First-principles data

When TiPN3 in C2/c, monoclinic is calculated with DFT (r2SCAN), the bulk modulus B0 is 233 GPa.
When Nb3W2Mo2 in P-1, triclinic is calculated with DFT (r2SCAN), the bulk modulus B0 is 241 GPa.
When AgHg2InSe4 in Cm, monoclinic is calculated with r2SCAN+rVV10, the bulk modulus B0 is 45 GPa.
When YCo2Zn10 in Fmmm, orthorhombic is calculated with DFT (r2SCAN), the bulk modulus B0 is 106 GPa.
We ran DFT (r2SCAN) on LaCo2GeSi in I4mm, tetragonal and found that its bulk modulus B0 is 107 GPa.
When Pd2CuIn in I4/mmm, tetragonal is calculated with DFT (r2SCAN), the bulk modulus B0 is 154 GPa.
We ran r2SCAN+U on LiFe(SeO3)2 in I-42d, tetragonal and found that its bulk modulus B0 is 45 GPa.
When AgMnAuO4 in Imma, orthorhombic is calculated with r2SCAN+U, the bulk modulus B0 is 128 GPa.
When β-Ga2O3 is calculated with DFT (r2SCAN), the bulk modulus B0 is 182 GPa. In experiments on it, the bulk modulus is 185 GPa (β, single crystal).
When K2Li(SCN)3 in Pna2_1, orthorhombic is calculated with DFT (r2SCAN), the bulk modulus B0 is 17 GPa.
When La3AgAl3Ge2 in P-62m, hexagonal is calculated with DFT (r2SCAN), the bulk modulus B0 is 71 GPa.
When Pd12Au3Sb in P4/mmm is calculated with DFT (r2SCAN), the bulk modulus B0 is 172 GPa.